Calculated properties

LAK ΔSCF on r2SCAN geometries run on amorphous ternary oxide containing gallium and zinc in a mole ratio of 5 to 1, metal atom (of those within 4 Å) whose 1s level changes most at an O vacancy (charge +2) (remark: not checked against measurements; a learned potential made the glass; without the cell's charged background, about 0.2 eV higher per unit of positive charge; some sites include a lasting rearrangement of the glass) finished: core-level Ga 2p binding-energy shift (relative to its element's mean in the defect-free film, mean over 7 sites where that is Ga) = 0.65 eV, core-level Ga 2p binding-energy shift (relative to its element's mean in the defect-free film, lowest of 7 sites where that is Ga) = -0.21 eV, core-level Ga 2p binding-energy shift (relative to its element's mean in the defect-free film, highest of 7 sites where that is Ga) = 1.16 eV
ωB97M-V//ωB97X-D3(BJ) run on gas-phase ligand exchange NbH3Cp2 + SiH3N(CH3)2 → NbH2(N(CH3)2)Cp2 + SiH4 (remark: not checked against measurements) finished: reaction enthalpy at 298 K = 77.9 kJ/mol, Gibbs energy of reaction at 100 °C and 1 bar = 89.5 kJ/mol, Gibbs energy of reaction at 200 °C and 1 bar = 92.7 kJ/mol, Gibbs energy of reaction at 300 °C and 1 bar = 95.9 kJ/mol, Gibbs energy of reaction at 400 °C and 1 bar = 99.1 kJ/mol
scalar-relativistic CCSD(T) run on isolated Hg⁰–Hg⁰ atom pair, lowest electronic state found, head-on collision, vs. center-of-mass energy (remark: not checked against measurements) finished: distance of closest approach (at 1 eV) = 2.450 Å, distance of closest approach (at 3 eV) = 2.185 Å, distance of closest approach (at 10 eV) = 1.895 Å, distance of closest approach (at 30 eV) = 1.630 Å, distance of closest approach (at 100 eV) = 1.332 Å, distance of closest approach (at 300 eV) = 1.066 Å
r2SCAN run on Σ13 (510)[001] symmetric tilt grain boundary in bcc W (remark: this method missed its lab check) finished: grain boundary energy = 2.472 J/m², excess volume per area = 0.27 Å
ωB97M-V/SMD//B3LYP-D4 run on the aqueous cleavage of the Si-O bond of Si(OH)2F-OSi(OH)3 (a cluster model of SiO2) by HF with H3PO4, 3 further explicit waters, etchant at 1 mol/L, its parts already together, associative path (remark: this method missed its lab check) finished: Gibbs energy of the reactant complex relative to the separated reactants (25 °C) = 22.9 kJ/mol, Gibbs energy of the first transition state relative to the separated reactants (Si-F forms and H transfer, 25 °C) = 43.4 kJ/mol, Gibbs energy of the first intermediate relative to the separated reactants (adduct, 25 °C) = 23.8 kJ/mol, Gibbs energy of the second transition state relative to the separated reactants (H transfer, 25 °C) = 47.7 kJ/mol, Gibbs energy of the second intermediate relative to the separated reactants (adduct, 25 °C) = 44.5 kJ/mol, Gibbs energy of the product complex relative to the separated reactants (25 °C) = 12.1 kJ/mol
scalar-relativistic r2SCAN run on neutral Se atom interacting with a neutral Lu atom in vacuum, different orbitals for different spins, lowest state found finished: expectation value of S² (0.8 Å apart) = 0.75, expectation value of S² (0.9 Å apart) = 3.76, expectation value of S² (1 Å apart) = 3.76, expectation value of S² (1.1 Å apart) = 3.76, expectation value of S² (1.2 Å apart) = 0.89, expectation value of S² (1.3 Å apart) = 1.18
rev-vdW-DF2 run on a 4-atom W cluster on bare Si(100), with buckled dimers (p(2×2)), lowest form found, unreacted with the surface (remark: the same calculation in r2SCAN+rVV10 missed its lab check; may include a change of the surface itself; an atom lies within the surface; a much lower form may have been missed; rests on an intact structure that is metastable against reacting with the surface; the flat form isn't level) finished: binding energy per atom against isolated adatoms (positive if bound) = 1.00 eV, energy to detach one atom as an isolated adatom = 1.75 eV
r2SCAN-D4/SMD//B3LYP-D4 with 12 explicit outer waters run on the aqueous equilibrium [Ti(H3SiO4)(OH)(H2O)4]²⁺ ⇌ [Ti(H3SiO4)(OH)2(H2O)3]⁺ + H⁺, ligand, in any protonation state: silicate (remark: the same calculation in ωB97M-V/SMD missed its lab check; the method's mean absolute error on like measurements is 2.6 log units) finished: pKa at 25 °C = 0.7
LDA run on wurtzite GaN with Mg on 33.3% of the cation sites and Nb on 16.7% of the cation sites, stress-free, one quasi-random Ga24Mg16Nb8N48 cell (remark: not checked against measurements) finished: electromechanical coupling kt² = 14.5 %
r2SCAN ΔSCF on r2SCAN+rVV10 geometries run on O-precovered Ru(0001) (0.25 ML, hcp sites, 2×2), C atom (bonded to 3 H and N; one of 8 alike) of intact adsorbed Mo(NMe2)4, coverage 0.99 × 10¹⁴ cm⁻² (remark: not checked against measurements; partly dissociated, with a bond stretched by over 18%) finished: core-level C 1s binding-energy shift (relative to C bonded to 3 H and N in gaseous Mo(NMe2)4, after adding the adsorbate-free surface's work function) = -0.45 eV, initial-state part of the C 1s shift (relative to C bonded to 3 H and N in gaseous Mo(NMe2)4, after adding the adsorbate-free surface's work function) = 1.40 eV, final-state (screening) part of the C 1s shift (relative to C bonded to 3 H and N in gaseous Mo(NMe2)4, after adding the adsorbate-free surface's work function) = -1.85 eV
harmonic transition-state theory on rev-vdW-DF2 run on the reaction CNH* → NH* + C* on Si-terminated NbSi2(10-12) (remark: this method missed its lab check on barriers; the surface itself rearranges) finished: log10 of the backward rate constant in s⁻¹ (300 °C, per site at unit coverages) = -2.0
HSE06 run on Ga1 In1 O4 Zn1 [P2/m, no. 10], pair made of Si substituting for Ga and a vacant Zn site, Ga and Zn ordered in rows, charge 0, spin 1/2, about C1 symmetry, nucleus: O with 3 In at 2.09 to 2.10 Å, 3.07 Å from the atom with the most spin (remark: this charge is never the stable one) finished: principal ¹⁷O hyperfine value (smallest in size) = -2.70 MHz, principal ¹⁷O hyperfine value (middle in size) = -2.93 MHz, principal ¹⁷O hyperfine value (largest in size) = -18.7 MHz, core-polarization part of the isotropic ¹⁷O hyperfine coupling = 4.29 MHz
PBE0-D3(BJ)//ωB97X-D3(BJ) run on the gas-phase protolysis ZrF4 + HCOOH → Zr(HCOO)F3 + HF (remark: the same calculation in ωB97M-V missed its lab check on transition metals' reaction enthalpies) finished: reaction enthalpy at 298 K = 18.1 kJ/mol
RPBE on r2SCAN+rVV10 geometries run on ferroelectric o-phase (Pca21) Hf₀.₅Zr₀.₅O₂ (001) layer between two grounded W (110) contacts, 8 cation planes thick, ordered alloy, bcc W strained to fit the film, abrupt single-domain model, polarization counted from cubic fluorite, with 1/2 O removed and 1/2 F added for each outermost cation at its top interface, polarized away from the top interface (remark: not checked against measurements) finished: out-of-plane electric field in the film (negative if it opposes the polarization) = 2.7 MV/cm
PBEsol on HSE06 geometries run on rutile SnO₂ [P4₂/mnm, no. 136], Mg substituting for Sn, charge -1, spin 1/2, about Cs symmetry, nucleus: Mg with 6 O at 2.02 to 2.20 Å, part of the defect, 2.2 Å from the atom with the most spin (remark: the isotropic part lacks core polarization) finished: isotropic ²⁵Mg hyperfine coupling a = 1.52 MHz, axial ²⁵Mg hyperfine coupling b (A∥ = a + 2b) = -0.11 MHz
r2SCAN+rVV10 run on H₂S on the unpassivated (10-10) face of wurtzite ZnO, coverage 0.75 per nm², reacted: split into SH (on Zn) and H (on O), 1 S-H bond opened finished: net Bader charge on the adsorbate's original atoms = 0.13 e, vacuum level shift on adsorption = -0.12 eV
PBE0-D3(BJ)//ωB97X-D3(BJ) run on the gas-phase dissociation Al(acac)3 → Al(acac)2 + acac, acac: acetylacetonato (remark: not checked against measurements) finished: bond dissociation energy at 0 K = 4.30 eV
HSE06 on r2SCAN geometries run on Mg1 O1 [Fm-3m, no. 225], brittle cleavage parallel to the (311) crystallographic plane, fracture surfaces ending in O and Mg layers respectively, originally 0.63 Å apart (remark: not checked against measurements; may depend on the slab's thickness; may be of another magnetic state) finished: relaxed work of separation (both faces together, in the 1×1 cell) = 7.02 J/m²
transition-state theory on r2SCAN+rVV10 run on LaF3(0001), ligand transfer F* + Hacac → acac* + HF, which hands acac to a top La atom (originally bonded to 9 F), 1.33 nm² cell (remark: this method missed its lab check on barriers; a higher saddle may lie on the way; a lower path may exist; other bonds change too; the products lie above the transition state) finished: log10 of the rate of crossing the barrier in s⁻¹ (from the gas at 1 Torr, per free site, 250 °C) = 2.2, log10 of the rate of crossing the barrier in s⁻¹ (from the gas at 1 Torr, per free site, 350 °C) = 1.9, log10 of the rate constant of crossing the barrier in s⁻¹ (from the adsorbed state, 150 °C) = 1.6, log10 of the rate constant of crossing the barrier in s⁻¹ (from the adsorbed state, 250 °C) = 3.9, log10 of the rate constant of crossing the barrier in s⁻¹ (from the adsorbed state, 350 °C) = 5.5
LAK on r2SCAN geometries run on amorphous ternary oxide containing gallium and zinc in a mole ratio of 1 to 2, H atom (of a hydroxyl; nearest O at 1.008 and 1.64 Å; its O has Ga at 1.89 Å (which has 4 O), Ga at 2.05 Å (5 O)) at interstitial H (charge -1; as a hydroxyl; nearest metals Ga at 2.3 Å, Ga at 2.5 Å, Ga at 2.6 Å, Zn at 3.1 Å and Zn at 3.1 Å) (remark: such values missed their lab check, which had only other elements; a learned potential made the glass; metals trap two of the electrons, and in HSE06 such forms are almost never as stable as charge +1) finished: quadrupole coupling C_Q of ²H = 0.175 MHz, field-gradient asymmetry η = 0.10
ωB97M-V//ωB97X-D3(BJ) run on cleavage of free VCl₃I⁺ into VCl₂I and Cl with the charge retained on the Cl fragment (remark: not checked against measurements; unsure, as CCSD(T) disagrees) finished: dissociation energy at 0 K = 6.61 eV
PBEsol run on polar o-HfO₂ co-doped on the cation sublattice with Sc (6.25%) and Nb (6.25%), stress-free, one Hf₂₈Sc₂Nb₂O₆₄ SQS, most favourable unconstrained ferroelectric reversal path identified in a cell of 32 f.u. (remark: not checked against measurements) finished: switching barrier = 53.9 meV per formula unit
r2SCAN-D4//ωB97X-D3(BJ) run on gas-phase dissociation MoO(NMe2) → MoO + NMe2 (remark: not checked against measurements) finished: bond dissociation energy at 0 K = 3.50 eV
rev-vdW-DF2 run on Mo(CH2CCH2)Cp(CO)2 adsorbed on Mo(111) (remark: this method missed its lab check) finished: formation energy (against Mo(s), CH4(g), H2O(g) and H2(g)) = 7.69 eV